Calculated properties

Compound	System	Method	Remark	Result
bare tungsten(110)	reaction Ta(NMe2)5 → Ta(NMe2)4* + NMe2* (Ta(NMe2)5 = pentakis(dimethylamido)tantalum) at a full inhibitor layer of bis(dimethylamino)dimethylsilane (bound by SiMe2(NMe2)2 → SiC4H12N* + C2H6N*; 1.3 per nm²), less one molecule per cell,, surface cell area 1.48 nm², p = 10 Pa	transition-state theory on rev-vdW-DF2//r2SCAN+rVV10	not checked against measurements; its electronic state is in doubt; with estimated vibrations	common logarithm of the net per-site reaction rate in s⁻¹ at 150 °C, competition from other reactions ignored -6.4; common logarithm of the net per-site reaction rate in s⁻¹ at 250 °C, competition from other reactions ignored -6.4; common logarithm of the net per-site reaction rate in s⁻¹ at 350 °C, competition from other reactions ignored -6.4
bare copper(111)	reaction HfCp(NMe2)3 → C11H22HfN3* + H* (by C-H scission; HfCp(NMe2)3 = (cyclopentadienyl)tris(dimethylamido)hafnium) at a full inhibitor layer of pivalic acid (bound by tBuCOOH → C5H9O2* + ½ H2; 3.4 per nm²), less one molecule per cell,, surface cell area 1.48 nm², p = 10 Pa	transition-state theory on rev-vdW-DF2//r2SCAN+rVV10	not checked against measurements; an unconfirmed saddle; assumes that the H is carried off; the inhibitors move aside, over an unknown barrier; with estimated vibrations	common logarithm of the net per-site reaction rate in s⁻¹ at 150 °C, competition from other reactions ignored -10.3; common logarithm of the net per-site reaction rate in s⁻¹ at 250 °C, competition from other reactions ignored -8.8; common logarithm of the net per-site reaction rate in s⁻¹ at 350 °C, competition from other reactions ignored -7.8
bare Ru(0001)	reaction HfCp2Cl2 → C10H9Cl2Hf* + H* (by C-H scission; HfCp2Cl2 = dichlorobis(cyclopentadienyl)hafnium) at a full inhibitor layer of aniline (bound by aniline → C6H6N* + ½ H2; 1.9 per nm²), 1.57 nm² cell, gas at 10 Pa	transition-state theory on r2SCAN+rVV10	not checked against measurements; assumes that the H is carried off; with estimated vibrations	common logarithm of the net per-site reaction rate in s⁻¹ at 150 °C, competition from other reactions ignored 4.1; common logarithm of the net per-site reaction rate in s⁻¹ at 250 °C, competition from other reactions ignored 4.0; common logarithm of the net per-site reaction rate in s⁻¹ at 350 °C, competition from other reactions ignored 3.7
amorphous HfO2 with 6.7 OH per nm²	reaction O-H* + APTES → O-Si(OEt)2(C3H8N)* + EtOH (APTES = (3-aminopropyl)triethoxysilane), 1.19 nm² cell, gas at 10 Pa	transition-state theory on rev-vdW-DF2//r2SCAN+rVV10	this method missed its lab check on sticking probabilities; one patch of a glass that a learned potential made; with estimated vibrations	common logarithm of the net per-site reaction rate in s⁻¹ at 150 °C, competition from other reactions ignored 1.1; common logarithm of the net per-site reaction rate in s⁻¹ at 250 °C, competition from other reactions ignored 2.0; common logarithm of the net per-site reaction rate in s⁻¹ at 350 °C, competition from other reactions ignored 0.8; common logarithm of the net per-site reaction rate in s⁻¹ at 450 °C, competition from other reactions ignored 0.0
methylated amorphous SiO2 with 2.8 Si-CH3/nm² and 1.4 OH/nm² (model of SiOCH)	reaction O-H* + SiMe2Cl2 → O-SiMe2Cl* + HCl (SiMe2Cl2 = dichlorodimethylsilane), surface cell area 1.45 nm², p = 10 Pa	transition-state theory on r2SCAN+rVV10	this method missed its lab check on sticking probabilities; one patch of a glass that a learned potential made; the slab may have a lower form	common logarithm of the net per-site reaction rate in s⁻¹ at 150 °C, competition from other reactions ignored -7.9; common logarithm of the net per-site reaction rate in s⁻¹ at 250 °C, competition from other reactions ignored -6.5; common logarithm of the net per-site reaction rate in s⁻¹ at 350 °C, competition from other reactions ignored -5.6; common logarithm of the net per-site reaction rate in s⁻¹ at 450 °C, competition from other reactions ignored -4.9
bare Mo(110)	reaction [C4H9S]* + MoOF4 → F* + [C4H9S]MoOF3* at a full inhibitor layer of butanethiol (bound by BuSH → C4H9S* + ½ H2; 5.9 per nm²), less one molecule per cell,, 1.54 nm² cell, gas at 10 Pa	transition-state theory on r2SCAN+rVV10	not checked against measurements; a structure isn't fully relaxed; from a constrained structure, not a true saddle; the adsorbed precursor is ionized, so this holds only at about one per cell; the top may be a constrained point on the way into the layer; with estimated vibrations	common logarithm of the net per-site reaction rate in s⁻¹ at 250 °C, competition from other reactions ignored 4.2; common logarithm of the net per-site reaction rate in s⁻¹ at 400 °C, competition from other reactions ignored 4.2; common logarithm of the net per-site reaction rate in s⁻¹ at 550 °C, competition from other reactions ignored 4.1
a-Al2O3 slab with 7.2 surface OH per nm²	reaction PCl3 → PCl2* + Cl*, surface cell area 1.11 nm², p = 10 Pa	transition-state theory on optB88-vdW//r2SCAN+rVV10	r2SCAN+rVV10 missed its lab check on sticking probabilities; a lower path may exist; includes a surface proton's move; one patch of a glass that a learned potential made; other bonds change too; the product can fall back, so it assumes a further step that takes 1 s; the slab has a lower form; with estimated vibrations	common logarithm of the net per-site reaction rate in s⁻¹ at 150 °C, competition from other reactions ignored -3.9; common logarithm of the net per-site reaction rate in s⁻¹ at 250 °C, competition from other reactions ignored -3.6; common logarithm of the net per-site reaction rate in s⁻¹ at 350 °C, competition from other reactions ignored -4.8; common logarithm of the net per-site reaction rate in s⁻¹ at 450 °C, competition from other reactions ignored -5.9
amorphous Si3N4, surface groups: 4.3 NH2/nm² + 4.3 NH/nm²	reaction RuO4 → RuO4* (in which the surface's Si-N bond parts) at a full inhibitor layer of methanesulfonic acid (bound by MeSO3H + NH2* → CH3SO3* + NH3; 3.4 per nm²), less one molecule per cell,, surface cell area 1.16 nm², p = 10 Pa	transition-state theory on rev-vdW-DF2//r2SCAN+rVV10	not checked against measurements; a structure isn't fully relaxed; from a constrained structure, not a true saddle; its edge-sharing tetrahedra may be unusually reactive; one patch of a glass that a learned potential made; the final products' energy is unknown; the slab has a lower form; with estimated vibrations	common logarithm of the net per-site reaction rate in s⁻¹ at 150 °C, competition from other reactions ignored -35.3; common logarithm of the net per-site reaction rate in s⁻¹ at 250 °C, competition from other reactions ignored -28.4; common logarithm of the net per-site reaction rate in s⁻¹ at 350 °C, competition from other reactions ignored -23.7